First-principles data

CsTlTe2 [C2/c]; r2SCAN+rVV10; bulk elastic modulus: 15 GPa
Sc14Sn4B18N3 [P-3m1]; DFT (PBEsol); bulk elastic modulus: 151 GPa
Li14MnN5 [Cmcm]; r2SCAN meta-GGA; bulk elastic modulus: 56 GPa
La16Ni7VO24F16 [P1]; r2SCAN+U; bulk elastic modulus: 103 GPa
Zr9SiAs8 [R-3]; r2SCAN meta-GGA; bulk elastic modulus: 122 GPa
cubic antiperovskite Na3OCl; r2SCAN meta-GGA; bulk elastic modulus: 37 GPa
Sc5Ti4N7 [R-3m]; r2SCAN meta-GGA; bulk elastic modulus: 201 GPa
TlPd3O4 [Fm-3m]; r2SCAN meta-GGA; bulk elastic modulus: 161 GPa
Cu2Ni3O2(TeO3)2 [R-3m]; r2SCAN+U; bulk elastic modulus: 92 GPa
Mn2Pd5In [Pbam]; r2SCAN meta-GGA; bulk elastic modulus: 149 GPa
Y2Sn2Se5 [P-3m1]; r2SCAN+rVV10; bulk elastic modulus: 37 GPa
KLa3NiPtTe3 [P-3m1]; r2SCAN+D4; bulk elastic modulus: 47 GPa
PrClF2 [P21/m]; r2SCAN meta-GGA; bulk elastic modulus: 49 GPa
KPaAs2 [R-3m]; r2SCAN+rVV10; bulk elastic modulus: 45 GPa
K2PbZnO4 [Pc]; r2SCAN meta-GGA; bulk elastic modulus: 44 GPa
half-Heusler ZrRuSb; r2SCAN meta-GGA; bulk elastic modulus: 148 GPa
Ti2C [R-3m]; r2SCAN meta-GGA; bulk elastic modulus: 143 GPa
pyrochlore Y2Ge2O7; DFT (PBEsol); bulk elastic modulus: 206 GPa
KIrTe3 [P21/m]; r2SCAN+rVV10; bulk elastic modulus: 38 GPa
CoFe3N4 [P-43m]; r2SCAN meta-GGA; bulk elastic modulus: 158 GPa
MgBAsO5 [P21/c]; r2SCAN meta-GGA; bulk elastic modulus: 183 GPa
Ni3Pt13Cu2 [P-31m]; r2SCAN meta-GGA; bulk elastic modulus: 239 GPa
Y4Hf6Ga2N5 [C2/m]; DFT (PBEsol); bulk elastic modulus: 147 GPa
Co2NiGe3 [Pnma]; r2SCAN meta-GGA; bulk elastic modulus: 151 GPa